Computed values

Crystal  System  Functional  Shortest Zn–N distance around Zn (×3) [Å]  Shortest Zn–Si distance around Zn (×3) [Å]
beta-Si3N4  point defect Zn_i, neutral  HSE  2.56  2.71